{"formula": "FePd2Zn", "sg": "P4/mmm", "xc": "r²SCAN", "Pd–Zn nearest-neighbor distance [Å]": 2.64, "Fe–Pd nearest-neighbor distance [Å]": 2.67}
{"formula": "Ag2Br9K3Pu", "sg": "#12", "xc": "r²SCAN+U", "Ag–Br nearest-neighbor distance [Å]": 2.67, "Pu–Br nearest-neighbor distance [Å]": 2.80, "K–Br nearest-neighbor distance [Å]": 3.37}
{"formula": "FeGa3Sc3Sn2", "sg": "#189", "xc": "r²SCAN", "Fe–Ga nearest-neighbor distance [Å]": 2.56, "Sc–Fe nearest-neighbor distance [Å]": 2.60, "Ga–Sn nearest-neighbor distance [Å]": 2.82}
{"formula": "AlLa2Pd2", "sg": "#71", "xc": "r²SCAN", "Pd–Al nearest-neighbor distance [Å]": 2.70, "La–Pd nearest-neighbor distance [Å]": 3.04}
{"formula": "La2Pd2Si3", "sg": "#63", "xc": "r²SCAN", "NN Si–Si separation [Å]": 2.39, "Pd–Si nearest-neighbor distance [Å]": 2.56, "La–Si nearest-neighbor distance [Å]": 3.09}
{"formula": "ordered CaTe0.25Se0.75", "sg": "#13", "xc": "r²SCAN+rVV10", "Ca–Se nearest-neighbor distance [Å]": 2.92, "Ca–Te nearest-neighbor distance [Å]": 3.08}
{"formula": "RuTa6W5", "sg": "#71", "xc": "r²SCAN", "Ta–Ru nearest-neighbor distance [Å]": 2.77, "Ta–W nearest-neighbor distance [Å]": 2.78}
{"formula": "TaCr4Al", "sg": "F-43m", "xc": "r²SCAN", "NN Cr–Cr separation [Å]": 2.38, "Cr–Al nearest-neighbor distance [Å]": 2.81, "Ta–Cr nearest-neighbor distance [Å]": 2.82}
{"formula": "BaCa2Ge3O9", "sg": "#2", "xc": "r²SCAN", "Ge–O nearest-neighbor distance [Å]": 1.70, "Ca–O nearest-neighbor distance [Å]": 2.32, "Ba–O nearest-neighbor distance [Å]": 2.51}
{"formula": "Mg3Pt2Y4", "sg": "#10", "xc": "r²SCAN", "Y–Pt nearest-neighbor distance [Å]": 2.77, "Mg–Pt nearest-neighbor distance [Å]": 2.93}
{"formula": "As6ScSr3Zr2", "sg": "#12", "xc": "r²SCAN+rVV10", "Zr–As nearest-neighbor distance [Å]": 2.76, "Sc–As nearest-neighbor distance [Å]": 2.78, "Sr–As nearest-neighbor distance [Å]": 3.08}
{"formula": "Ba4Ca5Sr4", "sg": "#87", "xc": "r²SCAN", "NN Ca–Ca separation [Å]": 3.87, "Ba–Ca nearest-neighbor distance [Å]": 4.09, "Sr–Ca nearest-neighbor distance [Å]": 4.11}
{"formula": "Cl8Co2CsCu", "sg": "#148", "xc": "r²SCAN+U+rVV10", "Co–Cl nearest-neighbor distance [Å]": 2.21, "Cu–Cl nearest-neighbor distance [Å]": 2.36, "Cs–Cl nearest-neighbor distance [Å]": 3.57}
{"formula": "NbO5V", "sg": "#14", "xc": "r²SCAN", "V–O nearest-neighbor distance [Å]": 1.67, "Nb–O nearest-neighbor distance [Å]": 1.87}
{"formula": "AuGa2Mg", "sg": "#63", "xc": "r²SCAN", "NN Ga–Ga separation [Å]": 2.57, "Au–Ga nearest-neighbor distance [Å]": 2.65, "Mg–Au nearest-neighbor distance [Å]": 2.72}
{"formula": "Ag2CuO4Rh", "sg": "#10", "xc": "r²SCAN", "Cu–O nearest-neighbor distance [Å]": 2.00, "Rh–O nearest-neighbor distance [Å]": 2.02, "Ag–O nearest-neighbor distance [Å]": 2.08}
{"formula": "CsNiTiOF5", "sg": "Imma", "xc": "r²SCAN+U", "Ti–O nearest-neighbor distance [Å]": 1.86, "Ti–F nearest-neighbor distance [Å]": 1.94, "Ni–F nearest-neighbor distance [Å]": 1.98, "Cs–F nearest-neighbor distance [Å]": 3.11}
{"formula": "FeSc2Sn6", "sg": "#65", "xc": "r²SCAN", "Fe–Sn nearest-neighbor distance [Å]": 2.73, "NN Sn–Sn separation [Å]": 2.93, "Sc–Sn nearest-neighbor distance [Å]": 3.09}
{"formula": "RuTe2Y6", "sg": "#189", "xc": "r²SCAN+rVV10", "Y–Ru nearest-neighbor distance [Å]": 2.83, "Y–Te nearest-neighbor distance [Å]": 3.23}
{"formula": "Nb", "sg": "#66", "xc": "r²SCAN", "NN Nb–Nb separation [Å]": 2.83}
{"formula": "Fe3O10Sr4", "sg": "#2", "xc": "r²SCAN+U", "Fe–O nearest-neighbor distance [Å]": 1.76, "Sr–O nearest-neighbor distance [Å]": 2.38}
{"formula": "CuGaMnS4", "sg": "#91", "xc": "r²SCAN", "Cu–S nearest-neighbor distance [Å]": 2.26, "Mn–S nearest-neighbor distance [Å]": 2.36, "Ga–S nearest-neighbor distance [Å]": 2.43}
{"formula": "Hf3Ir2CuAl3", "sg": "P-62m", "xc": "r²SCAN", "Cu–Al nearest-neighbor distance [Å]": 2.50, "Ir–Al nearest-neighbor distance [Å]": 2.71, "Hf–Ir nearest-neighbor distance [Å]": 2.76}
{"formula": "Co2Y5Zn", "sg": "#140", "xc": "r²SCAN", "NN Co–Co separation [Å]": 2.26, "Y–Co nearest-neighbor distance [Å]": 2.85, "Y–Zn nearest-neighbor distance [Å]": 3.17}